Computed values

crystal  symmetry  functional  low-frequency dielectric constant
gallium antimonate  F-43m, #216  r2SCAN meta-GGA  6
KNaS  P4/nmm  r2SCAN meta-GGA  8